Q: What does HSE06 give for P on N's site in β-Si3N4 (space group P63/m) (charge +1, spin 1/2, on the N site with 3 Si at a mean 1.73 Å, about C3h symmetry, nucleus: P with 3 Si at 2.12 to 2.13 Å, part of the defect and with the most spin) (remark: this charge is never the stable one)?
A: The integrated spin magnetization in the atom's Voronoi volume is 0.640 electrons, the integrated s spin density inside the atomic PAW sphere is 0.019 electrons, the net p-electron spin within the atom's projector augmented-wave sphere is 0.396 electrons and the integrated d spin density inside the atomic PAW sphere is -0.003 electrons.

Task: estimate the r2SCAN on HSE06 geometries result for Pt on the Ga site (Pt_Ga) in indium gallium zinc oxide InGaZnO4 (space group P2/m) (Ga and Zn ordered in rows, charge +2, spin 1/2, about C1 symmetry, nucleus: In with 6 O at 2.13 to 2.25 Å, 3.68 Å from the atom with the most spin).
Answer: integrated spin magnetization in the atom's Voronoi volume 0.000 electrons

Task: estimate the DD-PBE0 on HSE06 geometries result for the Sb-Zn pair (Sb_Si–Zn_Si) in diamond cubic Si (charge 0, spin 1/2, about Cs symmetry, nucleus: Si with 4 Si at 2.36 to 2.37 Å, 3.81 Å from the atom with the most spin, mean of 2 alike) (remark: probably depends on the cell's size).
Answer: integrated spin magnetization in the atom's Voronoi volume 0.027 electrons

Task: estimate the r2SCAN on HSE06 geometries result for the Ti-vacancy pair (Ti_Hf–V_O) in m-HfO2 (charge -2, spin 1, on the O site with 4 Hf at a mean 2.20 Å, about C1 symmetry, nucleus: Hf with 7 O at 2.08 to 2.27 Å, 3.39 Å from the atom with the most spin).
Answer: integrated spin magnetization in the atom's Voronoi volume 0.010 electrons

Q: What does r2SCAN on HSE06 geometries give for the As-vacancy pair (As_Si–V_Si) in 4H-SiC (space group P63mc) (4H polytype, charge -2, spin 1/2, on the quasi-cubic site of Si and the quasi-cubic site of Si, about C1 symmetry, nucleus: Si with 4 C at 1.84 to 1.90 Å, 1.84 Å from the atom with the most spin)?
A: The integrated spin magnetization in the atom's Voronoi volume is 0.010 electrons.

Q: What does r2SCAN on HSE06 geometries give for a Ge monovacancy (V_Ge) in zinc blende Si0.5Ge0.5 (an ordered alloy, charge -2, spin 1, about D2d symmetry, nucleus: Ge with 4 Si at 2.40 to 2.41 Å, 6.26 Å from the atom with the most spin, mean of 8 alike) (remark: a lower, rearranged state exists; the state is in doubt)?
A: The integrated spin magnetization in the atom's Voronoi volume is 0.006 electrons.

Task: estimate the r2SCAN on HSE06 geometries result for a vacancy of C next to interstitial H in C (space group Fd-3m) (charge 0, spin 3/2, about C3v symmetry, nucleus: C with 4 C at 1.54 Å, 2.52 Å from the atom with the most spin, mean of 3 alike, the higher in isotropic coupling's size of 2 such) (remark: a state with opposed spins is lower; not HSE06's ground state).
Answer: integrated spin magnetization in the atom's Voronoi volume 0.015 electrons

Task: estimate the HSE06 result for interstitial C (C_i) in alpha-quartz SiO2 (charge -1, spin 1/2, about C1 symmetry, nucleus: Si with 3 O at 1.62 to 1.63 Å and 1 C at 1.81 Å, 1.81 Å from the atom with the most spin, mean of 2 alike).
Answer: integrated spin magnetization in the atom's Voronoi volume 0.035 electrons, integrated s spin density inside the atomic PAW sphere -0.005 electrons, net p-electron spin within the atom's projector augmented-wave sphere 0.002 electrons and integrated d spin density inside the atomic PAW sphere 0.012 electrons

Q: What does r2SCAN on HSE06 geometries give for a Ge vacancy (V_Ge) in alpha-Ge (at the measured lattice, charge -1, spin 1/2, about Cs symmetry, nucleus: Ge with 4 Ge at 2.45 to 2.47 Å, 4.21 Å from the atom with the most spin) (remark: probably depends on the cell's size; sensitive to the k-mesh)?
A: The integrated spin magnetization in the atom's Voronoi volume is 0.034 electrons.

Task: estimate the DD-PBE0 on HSE06 geometries result for Ge on the Hf site (Ge_Hf) in ordered Hf0.5Zr0.5O2 (space group Pc) (polar orthorhombic phase, Hf and Zr in alternate (001) planes, charge -1, spin 1/2, about C1 symmetry, nucleus: Ge with 3 O at 1.85 to 1.93 Å, part of the defect and with the most spin) (remark: this charge is never the stable one).
Answer: integrated spin magnetization in the atom's Voronoi volume 0.463 electrons

Task: estimate the PBEsol on HSE06 geometries result for Fe on Ga's site next to a vacancy of N in wurtzite GaN (space group P63mc) (charge +2, spin 2, about Cs symmetry, nucleus: Fe with 3 N at 1.93 Å, part of the defect and with the most spin).
Answer: integrated spin magnetization in the atom's Voronoi volume 3.512 electrons